Simulation summary

[SevenNet-l3i5 (machine-learned potential)] ZrTi2Mo3N6 [P3m1, No. 156]: lowest optical-branch frequency at the BZ center (negative for an imaginary mode) = -75.01 cm-1
[GGA-PBEsol] TlInSSe [R3m, No. 160]: lowest optical-branch frequency at the BZ center (negative for an imaginary mode) = 45.16 cm-1
[GGA-PBEsol] CrMoN2 [P-3m1, No. 164]: lowest optical-branch frequency at the BZ center (negative for an imaginary mode) = 183.2 cm-1
[r²SCAN] In2GaPSb2 [I-4m2, No. 119], +1% uniaxial strain parallel to [001]: lowest optical-branch frequency at the BZ center (negative for an imaginary mode) = 48.38 cm-1
[GFN1-xTB (tight binding)] InGa3N3As [P3m1, No. 156]: lowest optical-branch frequency at the BZ center (negative for an imaginary mode) = 43.60 cm-1
[r²SCAN] MgZn2Te3 [P63mc]: lowest optical-branch frequency at the BZ center (negative for an imaginary mode) = 21.62 cm-1
[SevenNet-l3i5 (machine-learned potential)] ScAlO3 [R-3c, No. 167]: lowest optical-branch frequency at the BZ center (negative for an imaginary mode) = -207.5 cm-1
[GGA-PBE] LaRu3Si2 [P6/mmm], +3% uniaxial strain along [0001]: lowest optical-branch frequency at the BZ center (negative for an imaginary mode) = -55.03 cm-1
[PET-OMAD-S (machine-learned potential)] Cd2PbSnS4 [Cmmm]: lowest optical-branch frequency at the BZ center (negative for an imaginary mode) = 29.54 cm-1
[rVV10] Mo2S2SeTe [P3m1, No. 156], +0.5% isotropic strain within the (0001) plane: lowest optical-branch frequency at the BZ center (negative for an imaginary mode) = 24.74 cm-1
[PET-OMat-S+D3(BJ) (machine-learned potential)] CuPt-ordered InGaP2, -2.4% isotropic strain within the (10-10) plane: lowest optical-branch frequency at the BZ center (negative for an imaginary mode) = 43.67 cm-1
[GGA-PBEsol] CdS [P6_3mc, No. 186]: lowest optical-branch frequency at the BZ center (negative for an imaginary mode) = 20.36 cm-1